First-principles data

| crystal | space group | system | theory | result |
|---|---|---|---|---|
| wurtzite GaP | #186 | selenium on the gallium site, 6.25% Se substitution | mBEEF | net spin magnetisation per cell 1 μ_B; maximum local spin moment 0.258 μ_B |
| zirconium titanium telluride (Zr$_3$TiTe$_8$) | #12 | - | optB88-vdW | density of states within about 0.4 eV of the Fermi energy 0.370 states/eV per atom |
| BeHg$_3$Te$_3$S | #160 | - | DFT (PBEsol) | electron band mass 0.05 m0 |
| potassium tin bromide (K$_2$SnBr$_4$) | #12 | (1 0 0) surface plane, t$_{film}$ = 6.2 Å | evGW0@r2SCAN | calculated minimum direct band gap 5.725 eV |